First-principles data

We ran HSE06+D3 on an ultrathin sheet of InSbS2Se [P21/m, no. 11] (1 monolayer) and found that its electron affinity is 4.01 eV.

When Sr5Ca3Ni2S12 [R32, no. 155] is calculated with DFT-PBEsol (remark: doubtful: the gap is so narrow that the bands may be inverted), the mean electron mass is 0.48 m_e.

When a (010)-oriented surface of Sr2UCu2S5 [C2/m, no. 12] (7.8 Å thick layer) is calculated with DFT-PBEsol, the surface energy is 0.83 J/m2.

We ran DFT (r2SCAN) on Rb2LiMnH6 [P-3m1, no. 164] and found that its net moment is 0.20 μB/atom.

We ran BEEF-vdW on the (100) surface of Sr2Ca2Bi2S [I4/mmm] (10.3 Å film) and found that its ionization energy is 3.45 eV.

When a (10-10)-oriented surface of Zr3CuAl3Si2 [P-62m, no. 189] (17.4 Å thick layer) is calculated with optB88-vdW, the work function is 3.41 eV.

When Ag2Sc2CdInAl2 [Cmmm] is calculated with r2SCAN-L (remark: doubtful: it includes the strain energy of another functional's geometry), the energy of mixing from AgScInAl and AgScCdAl in the Pmmm structure is 2.454 meV/atom.

We ran DFT (r2SCAN) on Ta4AlC3 MAX phase and found that its density of states within about 0.4 eV of the Fermi level is 0.313 states/eV per atom.